According to transition-state theory on r2SCAN+rVV10, the reaction MoOF3* + H2 → MoHF3(OH)* on amorphous Si3N4 slab with NH2 and NH densities of 4.3 and 4.3 nm⁻² bearing the N-MoOF3* species left when MoOF4 reacts with N-H* and gives off HF (surface cell area 1.16 nm², p = 10 Pa) (remark: not checked against measurements; its edge-sharing tetrahedra may be unusually reactive; one patch of a glass that a learned potential made; the slab has a lower form; with estimated vibrations) has a log₁₀ of the Arrhenius prefactor for the surface reaction starting from the adsorbed state, in s⁻¹, at 250 °C of 11.9 and a log10 of the first-order rate constant for reaction of the adsorbed species, in s⁻¹, at 250 °C of -9.8.
According to transition-state theory on r2SCAN+rVV10, the reaction [C6H13S]* + HfCp(NMe2)3 → NMe2* + [C6H13S]Hf(C5H5)(NMe2)2 (HfCp(NMe2)3 = (cyclopentadienyl)tris(dimethylamido)hafnium) at a full inhibitor layer of hexanethiol (bound by HexSH → C6H13S* + ½ H2; 6.1 per nm²), less one molecule per cell, on clean W(110) surface (surface cell area 1.48 nm², p = 10 Pa) (remark: not checked against measurements; from a constrained structure, not a true saddle; the reference layer relaxed to a lower form; with estimated vibrations) has a log₁₀ of the Arrhenius prefactor for the surface reaction starting from the adsorbed state, in s⁻¹, at 250 °C of 8.2 and a log10 of the first-order rate constant for reaction of the adsorbed species, in s⁻¹, at 250 °C of -59.0.
According to transition-state theory on r2SCAN+rVV10, the reaction Mo(cht)(CO)3 → Mo(cht)(CO)2* + CO (Mo(cht)(CO)3 = tricarbonyl(cycloheptatriene)molybdenum) at a full inhibitor layer of trimethoxy(propyl)silane (bound by Si(nPr)(OMe)3 + H* → SiC5H13O2* + CH4O; 2.8 per nm²) on a-SiO2 (4.1 OH/nm²) (surface cell area 1.45 nm², p = 10 Pa) (remark: not checked against measurements; a structure isn't fully relaxed; from a constrained structure, not a true saddle; one patch of a glass that a learned potential made; the slab has a lower form; with estimated vibrations) has a log₁₀ of the Arrhenius prefactor for the surface reaction starting from the adsorbed state, in s⁻¹, at 250 °C of 12.8 and a log10 of the first-order rate constant for reaction of the adsorbed species, in s⁻¹, at 250 °C of -32.3.
According to transition-state theory on r2SCAN+rVV10, the reaction RuCpEt(CO)2 → Ru(C5H5)(CO)2* + Et* (RuCpEt(CO)2 = dicarbonyl(cyclopentadienyl)(ethyl)ruthenium) on OH-covered Cu2O(100) (5.6 bridging OH per nm²), a model for native Cu oxide (surface cell area 1.43 nm², p = 10 Pa) (remark: this method missed its lab check on sticking probabilities; the saddle covers only part of the step; with estimated vibrations) has a log₁₀ of the Arrhenius prefactor for the surface reaction starting from the adsorbed state, in s⁻¹, at 250 °C of 12.0 and a log10 of the first-order rate constant for reaction of the adsorbed species, in s⁻¹, at 250 °C of 1.1.
At the transition-state theory on r2SCAN+rVV10 level, the reaction Mo(MeCp)(CO)2(NO) → Mo(MeCp)(CO)2* + NO* (Mo(MeCp)(CO)2(NO) = dicarbonyl(methylcyclopentadienyl)(nitrosyl)molybdenum) on clean Ru(0001) surface (surface cell area 1.01 nm², p = 10 Pa) (remark: this method missed its lab check on sticking probabilities; with estimated vibrations) shows a log₁₀ of the Arrhenius prefactor for the surface reaction starting from the adsorbed state, in s⁻¹, at 250 °C of 13.6 and a log10 of the first-order rate constant for reaction of the adsorbed species, in s⁻¹, at 250 °C of 7.2.
At the transition-state theory on r2SCAN+rVV10 level, the reaction [C4H9S]* + Mo(PhEt)2 → [C4H9S]Mo(PhEt)* + PhEt (Mo(PhEt)2 = bis(ethylbenzene)molybdenum) at a full inhibitor layer of butanethiol (bound by BuSH → C4H9S* + ½ H2; 5.6 per nm²) on bare (100) face of TiN (surface cell area 1.78 nm², p = 10 Pa) (remark: not checked against measurements; from a constrained structure, not a true saddle; its electronic state is in doubt; the reference layer relaxed to a lower form; with estimated vibrations) shows a log₁₀ of the Arrhenius prefactor for the surface reaction starting from the adsorbed state, in s⁻¹, at 250 °C of 12.8 and a log10 of the first-order rate constant for reaction of the adsorbed species, in s⁻¹, at 250 °C of -44.0.
At the transition-state theory on r2SCAN+rVV10 level, the reaction O-[C4H12NSi]* + MoO2Cl2 → O-MoO2Cl* + [C4H12NSi]Cl at a full inhibitor layer of bis(dimethylamino)dimethylsilane (bound by SiMe2(NMe2)2 + H* → SiC4H12N* + C2H7N; 3.1 per nm²), less one molecule per cell, on a-Ta2O5 (4.7 OH/nm²) (surface cell area 1.27 nm², p = 10 Pa) (remark: not checked against measurements; one patch of a glass that a learned potential made; the slab has a lower form; with estimated vibrations) shows a log₁₀ of the Arrhenius prefactor for the surface reaction starting from the adsorbed state, in s⁻¹, at 400 °C of 11.8 and a log10 of the first-order rate constant for reaction of the adsorbed species, in s⁻¹, at 400 °C of 1.9.
According to transition-state theory on r2SCAN+rVV10, the reaction O-[C4H12NSi]* + HfCl4 → O-HfCl3* + [C4H12NSi]Cl at a full inhibitor layer of bis(dimethylamino)dimethylsilane (bound by SiMe2(NMe2)2 + H* → SiC4H12N* + C2H7N; 1.7 per nm²), less one molecule per cell, on a-HfO2 (6.7 OH/nm²) (surface cell area 1.19 nm², p = 10 Pa) (remark: not checked against measurements; from a constrained structure, not a true saddle; one patch of a glass that a learned potential made; other bonds change too; with estimated vibrations) has a log₁₀ of the Arrhenius prefactor for the surface reaction starting from the adsorbed state, in s⁻¹, at 250 °C of 13.1 and a log10 of the first-order rate constant for reaction of the adsorbed species, in s⁻¹, at 250 °C of -4.9.
According to transition-state theory on r2SCAN+rVV10, the reaction [CH3O3S]* + MoO2Cl2 → Cl* + [CH3O3S]MoO2Cl at a full inhibitor layer of methanesulfonic acid (bound by MeSO3H + OH* → CH3SO3* + H2O; 3.6 per nm²), less one molecule per cell, on a-Al2O3 (7.2 OH/nm²) (surface cell area 1.11 nm², p = 10 Pa) (remark: not checked against measurements; one patch of a glass that a learned potential made; the slab has a lower form; with estimated vibrations) has a log₁₀ of the Arrhenius prefactor for the surface reaction starting from the adsorbed state, in s⁻¹, at 400 °C of 13.2 and a log10 of the first-order rate constant for reaction of the adsorbed species, in s⁻¹, at 400 °C of -1.0.
According to transition-state theory on r2SCAN+rVV10, the reaction [C5H14NSi]* + HfCl4 → Cl* + [C5H14NSi]HfCl3* at a full inhibitor layer of (dimethylamino)trimethylsilane (bound by SiMe3(NMe2) → SiC5H14N* + ½ H2; 2.0 per nm²) on clean Mo(110) surface (surface cell area 1.54 nm², p = 10 Pa) (remark: not checked against measurements; with estimated vibrations) has a log₁₀ of the Arrhenius prefactor for the surface reaction starting from the adsorbed state, in s⁻¹, at 250 °C of 12.5 and a log10 of the first-order rate constant for reaction of the adsorbed species, in s⁻¹, at 250 °C of 4.6.
According to transition-state theory on r2SCAN+rVV10, the reaction Ru(tmm)(CO)3 → Ru(tmm)(CO)2* + CO* (Ru(tmm)(CO)3 = tricarbonyl(trimethylenemethane)ruthenium) at a full inhibitor layer of methanesulfonic acid (bound by MeSO3H → CH3SO3* + ½ H2; 5.4 per nm²) on bare Cu(111) (1.48 nm² cell, gas at 10 Pa) (remark: not checked against measurements; a higher saddle may lie on the way; a surface atom is drawn up, over an unknown barrier; an unconfirmed saddle; the inhibitors move aside, over an unknown barrier; the reference layer relaxed to a lower form; with estimated vibrations) has a log₁₀ of the Arrhenius prefactor for the surface reaction starting from the adsorbed state, in s⁻¹, at 250 °C of 13.0 and a log10 of the first-order rate constant for reaction of the adsorbed species, in s⁻¹, at 250 °C of -6.6.
At the transition-state theory on r2SCAN+rVV10 level, the reaction [C4H8O]H* + Ru(EtCp)2 → [C4H8O]Ru(EtCp)* + EtCpH (Ru(EtCp)2 = bis(ethylcyclopentadienyl)ruthenium) at a full inhibitor layer of butanal (bound by butanal + H* → C4H9O*; 3.0 per nm²), less one molecule per cell, on m-ZrO2(-111) hydroxylated with 4.5 bridging OH nm⁻² (surface cell area 1.33 nm², p = 10 Pa) (remark: not checked against measurements; an unconfirmed saddle; with estimated vibrations) shows a log₁₀ of the Arrhenius prefactor for the surface reaction starting from the adsorbed state, in s⁻¹, at 250 °C of 12.5 and a log10 of the first-order rate constant for reaction of the adsorbed species, in s⁻¹, at 250 °C of -12.9.
According to transition-state theory on r2SCAN+rVV10, the reaction HfCp(OMe)3 → Hf(C5H5)(OMe)2* + OMe* (HfCp(OMe)3 = (cyclopentadienyl)trimethoxohafnium) on a-TiO2 (4.1 OH/nm²) (surface cell area 1.46 nm², p = 10 Pa) (remark: this method missed its lab check on sticking probabilities; one patch of a glass that a learned potential made; the saddle may be that of another motion; with estimated vibrations) has a log₁₀ of the Arrhenius prefactor for the surface reaction starting from the adsorbed state, in s⁻¹, at 250 °C of 14.0 and a log10 of the first-order rate constant for reaction of the adsorbed species, in s⁻¹, at 250 °C of 7.6.